{"formula": "ZrTaSi2", "sg": "#166", "case": "neutral V_Si defect, 28 atoms/cell", "xc": "DFT (r2SCAN)", "near-Fermi-level density of states (DOS, window half-width ≈ 0.4 eV) [states/eV per atom]": 0.415}
{"formula": "Sb6Se2Te7", "sg": "#12", "xc": "r2SCAN+D3(BJ)", "harmonic mean of the directional hole effective masses [m₀]": 0.113}
{"formula": "MnP-type palladium monogermanide", "case": "(001) face, film thickness 12.4 Å", "xc": "DFT-PBEsol", "specific surface energy [J/m^2]": 1.44}
{"formula": "dhcp aluminum", "case": "(10-10) face, film thickness 12.4 Å", "measured": "Al (phase not stated): work function = 4.2 eV (average over surfaces)", "xc": "DFT-PBE", "vacuum work function [eV]": 4.06}